- (101) surface of α-cristobalite SiO2 with a single-silanol density of 4.9 nm⁻², C atom (in C10H29N4Ta; bonded to N and 3 C) of reacted Ta(NtBu)(NMe2)3 (turned into C10H29N4Ta (with H2 from the slab, on O)), θ = 0.61 nm⁻²: PBEsol ΔSCF on r2SCAN+rVV10 geometries (remark: not checked against measurements; other products may be lower) core-level C 1s binding-energy shift (relative to C bonded to N and 3 C in gaseous Ta(NtBu)(NMe2)3) 0.71 eV